Simulation summary

When La<sub>Zn</sub> in ZnInGaO<sub>4</sub> (R3m) (ordered model, q = +1, n<sub>def</sub> = 1×10²⁰ cm⁻³, without phonon-carrier scattering) is calculated with PBEsol (partly with r2SCAN force constants) + T-matrix and Boltzmann transport (remark: the same calculation in r2SCAN missed its lab check on dopants that give free carriers; the defect's scattering is probably a little low; the real, disordered material conducts heat much less well), the ⟨τ<sub>ph</sub>-def⁻¹⟩ at 0.5 THz is 0.25 ns⁻¹, the ⟨τ<sub>ph</sub>-def⁻¹⟩ at 1 THz is 7.1 ns⁻¹, the ⟨τ<sub>ph</sub>-def⁻¹⟩ at 1.5 THz is 230 ns⁻¹, the ⟨τ<sub>ph</sub>-def⁻¹⟩ at 2 THz is 110 ns⁻¹, the ⟨τ<sub>ph</sub>-def⁻¹⟩ at 3 THz is 78 ns⁻¹ and the ⟨τ<sub>ph</sub>-def⁻¹⟩ at 4 THz is 60 ns⁻¹.
When gaseous Cu(OH)2 (name: dihydroxocopper) is calculated with ωB97X-D3(BJ), the center-to-ligand Cu-O separation is 1.742 Å and the angle between two Cu–O bonds is 180 degrees.
When the reaction Ru(tmm)(CO)3 → Ru(tmm)(CO)2* + CO (Ru(tmm)(CO)3 = tricarbonyl(trimethylenemethane)ruthenium) at a full inhibitor layer of acetic acid (bound by AcOH + NH2* → C2H3O2* + NH3; 4.3 per nm²) on amorphous Si<sub>3</sub>N<sub>4</sub> surface with 4.3 NH<sub>2</sub> nm⁻² and 4.3 NH nm⁻² (1.16 nm² supercell, gas pressure 10 Pa) is calculated with transition-state theory on HSE06-D3(BJ)//r2SCAN+rVV10 (remark: not checked against measurements; a spectator ligand has slipped on or left its metal; from a constrained structure, not a true saddle; its edge-sharing tetrahedra may be unusually reactive; one patch of a glass that a learned potential made; the constraint may raise the top; the slab has a lower form; the true top may be higher; with estimated vibrations), the base-10 logarithm of the unimolecular rate constant from the adsorbed state in s⁻¹ at 250 °C is -10.2.
When the gas-phase electron-impact dissociative ionization e + RhOI → RhO⁺ + I + 2e is calculated with ωB97M-V//ωB97X-D3(BJ) (remark: not checked against measurements), the minimum energy thermochemically required for the reaction at 0 K is 10.71 eV.
We ran HSE06 on r2SCAN geometries on an O atom (bonded to 1 In and 2 Ga at 1.88 to 2.31 Å) in amorphous InGaZnO_x (In/Ga/Zn molar ratio 2/1/2) (no defects, quench #1) (remark: such values missed their lab check; a learned potential made the glass) and found that its C_Q(¹⁷O) is 5.38 MHz.
When a regular Si-O bond near the interface of SiO2 on Si(001) (0.7 Å into the amorphous SiO2 from interface 1, total charge 0, reaction: among the atoms of Si-O + H2O, a step that breaks O-H and forms Si-O and O-H) is calculated with HISS (remark: one path at one site in one model; not checked against measurements), the final-state energy on the reaction path, measured from the unreacted neutral site and isolated H<sub>2</sub>O is 1.19 eV.
We ran HSE06 ΔSCF on r2SCAN+rVV10 geometries on an S atom (in SH; bonded to H, and to Hf of the surface) of reacted H2S (split into SH (on Hf) and H (on O)) on clean (-111) face of HfO<sub>2</sub> in the monoclinic phase (at a coverage of 0.76/nm²) (remark: its lab check passed, but had no case like this; other products may be lower) and found that its S 2p3/2 XPS binding energy referred to the vacuum level of the surface before adsorption and calibrated to a single measured peak is 166.78 eV.
We ran r²SCAN on amorphous Ta<sub>2</sub>N with one Ta atom replaced by Li (sample mean, one value per site) (remark: a learned potential made the glass) and found that its Bader charge of Li is 0.85 e, its V<sub>B</sub>(Li) is 2.9 Å³, its atomic magnetic moment of Li is 0.0 μ_B and its nearest-neighbor distance of Li is 2.00 Å.
We ran r2SCAN+rVV10//rev-vdW-DF2 on the dissociation of adsorbed AlH<sub>2</sub> into adsorbed AlH and H on Mo(110) (remark: the same calculation in rev-vdW-DF2 missed its lab check; no saddle, as the path falls straight to the products; the top lies below the separated reactants or products) and found that its forward barrier on the proposed reaction coordinate, measured from the adsorbed reactant is -0.07 eV.
We ran r2SCAN+rVV10 on the reaction Hf* + 4 F* + SiBr4(g) → HfF3Br(g) + SiFBr3(g) at the added Hf atom (originally bonded to 6 F) on HfF4(100) with one added HfF4 unit (1.52 nm² cell) (remark: this method missed its lab check on which materials etch) and found that its overall reaction energy per removed atom is 1.74 eV.
We ran HSE06 (relaxed in HSE06) on oxygen interstitial defect in amorphous In-Ga-Zn oxide of metal composition In:Ga:Zn = 1:3:6 (site where the 0 charge state forms a peroxide anion, each O coordinated to two Zn, at 1.96 and 1.98 Å for one O and 2.01 and 2.07 Å for the other) (remark: a learned potential made the glass; not checked against measurements, and a related check on crystals missed; one site in one model) and found that its charge-state transition level (-/2-) under the CBM is 1.39 eV and its charge-state transition level (-/2-) referenced to the VBM is 1.40 eV.
We ran transition-state theory on RPBE//r2SCAN+rVV10 on the etch step HF(g) → F (on 1 Ga) + H (on 1 O) (HF splitting its H-F bond, starting over Ga and O) on fluorinated β-Ga2O3(010), with 2.9 terminal F and 8.7 bridging F per nm² (1.37 nm² cell) (remark: not checked against measurements; a higher saddle may lie on the way; the surface is metastable, as it has a lower form) and found that its log10 of the elementary-step rate per free surface site in s⁻¹ from the gas at p = 1 Torr and T = 600 °C is 0.4, its log₁₀[k(25 °C)/s⁻¹] for reaction from the adsorbed complex is -4.0, its log₁₀[k(250 °C)/s⁻¹] for reaction from the adsorbed complex is 3.3 and its log₁₀[k(600 °C)/s⁻¹] for reaction from the adsorbed complex is 7.3.